Calculations on the second transition state in the aqueous cleavage of the Si-N bond of SiF3-NHSiH3 (a cluster model of silicon nitride) by acetic acid (3 further explicit waters, etchant at 1 mol/L, associative path; at this point: H transfer) with ωB97M-V/SMD//B3LYP-D4 yield a Wiberg bond order between the central Si and the leaving N of 0.78, a partial charge on the central Si from IAO population analysis of 1.97 e and an IAO atomic charge on the departing N atom of -1.20 e.
With ωB97M-V/SMD//B3LYP-D4, we obtain for the first transition state in the aqueous cleavage of the Si-N bond of Si(CH3)2(NH2)-NHSiH3 (a cluster model of SiCN) by F⁻ (3 further explicit waters, etchant at 1 mol/L, associative path; at this point: Si-F forms) a Wiberg bond order between the central Si and the leaving N of 0.63, a partial charge on the central Si from IAO population analysis of 1.58 e, an IAO atomic charge on the departing N atom of -1.16 e and a Si-F Wiberg bond order (forming bond) of 0.20.
With ωB97M-V/SMD//B3LYP-D4, we obtain for the second transition state in the aqueous cleavage of the Si-N bond of Si(NHSiH3)(NH2)2-NHSiH3 (a cluster model of silicon nitride) by water (3 further explicit waters, in pure water, associative path; at this point: H transfer) a Wiberg bond order between the central Si and the leaving N of 0.50, a partial charge on the central Si from IAO population analysis of 1.73 e and an IAO atomic charge on the departing N atom of -1.03 e.
With ωB97M-V/SMD//B3LYP-D4, we obtain for the fourth transition state in the aqueous cleavage of the Si-N bond of Si(NHSiH3)3-NH2 (a cluster model of silicon nitride) by water (helped by H2SO4) (3 further explicit waters, etchant at 1 mol/L, its parts already together, associative path; at this point: Si-N breaks) a Wiberg bond order between the central Si and the leaving N of 0.14, a partial charge on the central Si from IAO population analysis of 1.78 e and an IAO atomic charge on the departing N atom of -0.82 e.
With ωB97M-V/SMD//B3LYP-D4, we obtain for the first transition state in the aqueous cleavage of the Si-N bond of Si(OH)2-NH in the ring Si(OH)2NH(SiH2NH)2 (a cluster model of silicon nitride) by H3PO4 (3 further explicit waters, etchant at 1 mol/L, associative path; at this point: Si-O forms) a Wiberg bond order between the central Si and the leaving N of 0.77, a partial charge on the central Si from IAO population analysis of 1.84 e, an IAO atomic charge on the departing N atom of -1.20 e and a Si-O Wiberg bond order (forming bond) of 0.14.
Calculations on the second transition state in the aqueous cleavage of the Si-N bond of SiCl(OH)2-NHSiH3 (a cluster model of nitride with leftover Cl) by H3PO4 (3 further explicit waters, etchant at 1 mol/L, associative path; at this point: 2 H transfers) with ωB97M-V/SMD//B3LYP-D4 yield a Wiberg bond order between the central Si and the leaving N of 0.66, a partial charge on the central Si from IAO population analysis of 1.76 e and an IAO atomic charge on the departing N atom of -1.08 e.
With ωB97M-V/SMD//B3LYP-D4, we obtain for the first intermediate in the aqueous cleavage of the Si-N bond of SiF3-N(SiH3)2 (a cluster model of silicon nitride) by HO2⁻ (keeping its O-O bond) (3 further explicit waters, etchant at 1 mol/L, associative path; at this point: adduct) a Wiberg bond order between the central Si and the leaving N of 0.72, a partial charge on the central Si from IAO population analysis of 1.94 e, an IAO atomic charge on the departing N atom of -1.33 e and a new-bond Si–O Wiberg index of 0.63.
With ωB97M-V/SMD//B3LYP-D4, we obtain for the second intermediate in the aqueous cleavage of the Si-N bond of Si(OH)3-NH2 (a cluster model of silicon nitride) by NH2OH (by its O) (3 further explicit waters, etchant at 1 mol/L, associative path; at this point: adduct) a Wiberg bond order between the central Si and the leaving N of 0.41, a partial charge on the central Si from IAO population analysis of 1.85 e and an IAO atomic charge on the departing N atom of -0.76 e.
Calculations on the second intermediate in the aqueous cleavage of the Si-N bond of Si(OH)3-NH2 (a cluster model of silicon nitride) by F⁻ (2 further explicit waters, etchant at 1 mol/L, associative path; at this point: adduct) with ωB97M-V/SMD//B3LYP-D4 yield a Wiberg bond order between the central Si and the leaving N of 0.41, a partial charge on the central Si from IAO population analysis of 1.89 e, an IAO atomic charge on the departing N atom of -0.78 e and a new-bond Si–F Wiberg index of 0.49.
With ωB97M-V/SMD//B3LYP-D4, we obtain for the second intermediate in the aqueous cleavage of the Si-N bond of Si(NH2)F2-NHSiH3 (a cluster model of silicon nitride) by HF with H3O⁺ (3 further explicit waters, etchant at 1 mol/L, its parts already together, associative path; at this point: adduct) a Wiberg bond order between the central Si and the leaving N of 0.75, a partial charge on the central Si from IAO population analysis of 1.92 e, an IAO atomic charge on the departing N atom of -1.18 e and a new-bond Si–O Wiberg index of 0.67.
With ωB97M-V/SMD//B3LYP-D4, we obtain for the fifth transition state in the aqueous cleavage of the Si-N bond of Si(NH2)2F-NHSiH3 (a cluster model of silicon nitride) by HF (2 further explicit waters, etchant at 1 mol/L, associative path; at this point: Si-N breaks) (remark: the vibrations don't confirm a saddle) a Wiberg bond order between the central Si and the leaving N of 0.07, a partial charge on the central Si from IAO population analysis of 1.89 e and an IAO atomic charge on the departing N atom of -1.01 e.
With ωB97M-V/SMD//B3LYP-D4, we obtain for the first intermediate in the aqueous cleavage of the Si-N bond of Si(NH2)2F-NHSiH3 (a cluster model of silicon nitride) by HF2⁻ with NH4⁺ (3 further explicit waters, etchant at 1 mol/L, its parts already together, associative path; at this point: adduct) a Wiberg bond order between the central Si and the leaving N of 0.78, a partial charge on the central Si from IAO population analysis of 1.86 e and an IAO atomic charge on the departing N atom of -1.18 e.
Calculations on the third transition state in the aqueous cleavage of the Si-N bond of Si(NH2)3-NHSiH3 (a cluster model of silicon nitride) by NH2OH (by its O) (3 further explicit waters, etchant at 1 mol/L, associative path; at this point: Si-N breaks and H transfer) with ωB97M-V/SMD//B3LYP-D4 yield a Wiberg bond order between the central Si and the leaving N of 0.37, a partial charge on the central Si from IAO population analysis of 1.71 e and an IAO atomic charge on the departing N atom of -0.93 e.
With ωB97M-V/SMD//B3LYP-D4, we obtain for the first transition state in the aqueous cleavage of the Si-N bond of SiF2-NH in the ring SiF2NH(SiH2NH)2 (a cluster model of silicon nitride) by acid hydrolysis with H3O⁺ (3 further explicit waters, etchant at 1 mol/L, associative path; at this point: Si-O forms) a Wiberg bond order between the central Si and the leaving N of 0.74, a partial charge on the central Si from IAO population analysis of 1.94 e, an IAO atomic charge on the departing N atom of -1.20 e and a Si-O Wiberg bond order (forming bond) of 0.18.
With ωB97M-V/SMD//B3LYP-D4, we obtain for TS1 for NH3-assisted Si–N hydrolysis of Si(NHSiH3)3-NH2 (Si3N4 cluster model) in water (3 further explicit waters, etchant at 1 mol/L, associative path; at this point: Si-O forms and H transfer) a Wiberg bond order between the central Si and the leaving N of 0.74, a partial charge on the central Si from IAO population analysis of 1.68 e, an IAO atomic charge on the departing N atom of -0.98 e and a Si-O Wiberg bond order (forming bond) of 0.32.
Calculations on the first intermediate in the aqueous cleavage of the Si-N bond of Si(OH)3-N(SiH3)2 (a cluster model of silicon nitride) by HF2⁻ (3 further explicit waters, etchant at 1 mol/L, associative path; at this point: adduct) with ωB97M-V/SMD//B3LYP-D4 yield a Wiberg bond order between the central Si and the leaving N of 0.70, a partial charge on the central Si from IAO population analysis of 1.86 e, an IAO atomic charge on the departing N atom of -1.33 e and a new-bond Si–F Wiberg index of 0.45.
With ωB97M-V/SMD//B3LYP-D4, we obtain for the second transition state in the aqueous cleavage of the Si-N bond of Si(NH2)2(OH)-N(SiH3)2 (a cluster model of silicon nitride) by HF with H3O⁺ (3 further explicit waters, etchant at 1 mol/L, its parts already together, associative path; at this point: 2 H transfers) a Wiberg bond order between the central Si and the leaving N of 0.68, a partial charge on the central Si from IAO population analysis of 1.81 e and an IAO atomic charge on the departing N atom of -1.34 e.
Calculations on the fifth transition state in the aqueous cleavage of the Si-N bond of Si(NH2)3-N(SiH3)2 (a cluster model of silicon nitride) by acid hydrolysis with H3O⁺ (3 further explicit waters, etchant at 1 mol/L, associative path; at this point: H transfer) with ωB97M-V/SMD//B3LYP-D4 yield a Wiberg bond order between the central Si and the leaving N of 0.42, a partial charge on the central Si from IAO population analysis of 1.72 e and an IAO atomic charge on the departing N atom of -1.09 e.
Calculations on the second intermediate (INT2) in Si-N bond cleavage by OH⁻(aq) in silicon nitride represented by the cluster Si(NH2)2F-NHSiH3 (4 further explicit waters, etchant at 1 mol/L, associative path; at this point: adduct) with ωB97M-V/SMD//B3LYP-D4 yield a Wiberg bond order between the central Si and the leaving N of 0.35, a partial charge on the central Si from IAO population analysis of 1.79 e, an IAO atomic charge on the departing N atom of -0.95 e and a new-bond Si–O Wiberg index of 0.72.
With ωB97M-V/SMD//B3LYP-D4, we obtain for transition state 3 in the aqueous-phase Si–N scission of the SiCN model cluster Si(NH2)3-N(CH3)SiH3 by H3PO4 (3 further explicit waters, etchant at 1 mol/L, associative path; at this point: 2 H transfers) a Wiberg bond order between the central Si and the leaving N of 0.45, a partial charge on the central Si from IAO population analysis of 1.73 e and an IAO atomic charge on the departing N atom of -0.79 e.
With ωB97M-V/SMD//B3LYP-D4, we obtain for the sixth transition state in the aqueous cleavage of the Si-N bond of Si(NH2)2F-NHSiH3 (a cluster model of silicon nitride) by HF2⁻ (4 further explicit waters, etchant at 1 mol/L, associative path; at this point: Si-N breaks) a Wiberg bond order between the central Si and the leaving N of 0.13, a partial charge on the central Si from IAO population analysis of 1.88 e and an IAO atomic charge on the departing N atom of -0.99 e.
With ωB97M-V/SMD//B3LYP-D4, we obtain for the second TS of Si-N bond scission by the H2F3⁻ ion in aqueous solution (Si(NH2)3-NH2 cluster model of silicon nitride) (3 further explicit waters, etchant at 1 mol/L, associative path; at this point: Si-N breaks and H transfer) a Wiberg bond order between the central Si and the leaving N of 0.07, a partial charge on the central Si from IAO population analysis of 1.85 e and an IAO atomic charge on the departing N atom of -0.86 e.
Calculations on the second transition state in the aqueous cleavage of the Si-N bond of SiF3-NHSiH3 (a cluster model of silicon nitride) by two HF (3 further explicit waters, etchant at 1 mol/L, its parts already together, associative path; at this point: H transfer) with ωB97M-V/SMD//B3LYP-D4 yield a Wiberg bond order between the central Si and the leaving N of 0.65, a partial charge on the central Si from IAO population analysis of 2.03 e and an IAO atomic charge on the departing N atom of -1.10 e.
With ωB97M-V/SMD//B3LYP-D4, we obtain for the Si(NH2)3-NHSiH3 cluster model of silicon nitride at the third transition state of Si–N cleavage by HF2⁻(aq) (3 further explicit waters, etchant at 1 mol/L, associative path; at this point: H transfer) a Wiberg bond order between the central Si and the leaving N of 0.41, a partial charge on the central Si from IAO population analysis of 1.77 e and an IAO atomic charge on the departing N atom of -0.97 e.